magnesium and germanium co-doped GaN, hexagonal BN-like polymorph with planarity enforced, 12.5% and 12.5% of cation sites respectively, fully relaxed, single Ga$_{36}$Mg$_6$Ge$_6$N$_{48}$ SQS | r2SCAN+rVV10 | effective coordination number (ECN) of N 3.7 | average bond distance of N to its bonded neighbors 1.958 Å
zinc and tin co-doped GaN, rocksalt phase, at 4.17% and 4.17% of the cation sites, respectively, fully relaxed, single Ga$_{44}$Zn$_2$Sn$_2$N$_{48}$ SQS | r2SCAN+rVV10 | effective coordination number (ECN) of N 5.9 | average bond distance of N to its bonded neighbors 2.114 Å
rock salt AlN with Be on 12.5% of the cation sites and Sn on 12.5% of the cation sites, stress-free, one quasi-random Al36Be6Sn6N48 cell | r2SCAN+rVV10 | effective coordination number (ECN) of N 5.2 | average bond distance of N to its bonded neighbors 2.005 Å
zinc and titanium co-doped AlN, hexagonal BN-like polymorph with planarity enforced, 16.7% and 16.7% of cation sites respectively, on a wurtzite-phase (0001) template at -3% epitaxial strain, single quasirandom Al$_{32}$Zn$_8$Ti$_8$N$_{48}$ supercell | r2SCAN+rVV10 | effective coordination number (ECN) of N 3.3 | average bond distance of N to its bonded neighbors 1.797 Å